When an O vacancy holding one H in amorphous Ga-Zn oxide (Ga:Zn = 2:1) (mean over sites) is calculated with HISS (remark: a learned potential made the glass; not checked against measurements; leaves out levels buried in the valence band, so may be too shallow; some of its traps are shallow in r2SCAN, and may ionise in a larger cell), the position of the filled Kohn-Sham defect state relative to the CBM, q = -1 is -2.37 eV.
We ran HISS + transition-state theory with r2SCAN prefactors on interstitial H in non-crystalline In-Ga oxide of metal ratio In:Ga = 1:1 (number of atoms: 180, sample index: 7) (remark: a learned potential made the glass; the activation energy is too high, to judge by measurements) and found that its log₁₀ D_q (cm² s⁻¹), q = +1, at 100 °C is -25.6, its log₁₀ D_q (cm² s⁻¹), q = +1, at 200 °C is -20.4, its log₁₀ D_q (cm² s⁻¹), q = +1, at 300 °C is -17.0 and its log₁₀ D_q (cm² s⁻¹), q = +1, at 400 °C is -14.6.